Simulation summary

Na8Sn4O11 (P1)
functional: DFT-HSE06
theoretical VBM–CBM gap: 2.17 eV

SiP2N4S (P-1, #2)
functional: DFT-r2SCAN
V/N: 14.1 Å³/atom

chalcopyrite ZnSnAs2 (I-42d)
functional: r2SCAN+rVV10
theoretical direct band gap: 0.38 eV
observed: band gap = 0.67 eV

V4Fe3Si (Fmm2, #42)
functional: DFT-r2SCAN
theoretical density: 6.68 g/cc
E_compound − E_competing phases: 406 meV per atom
energy of cohesion: 4.57 eV per atom
DOS(EF): 0.81 per eV per atom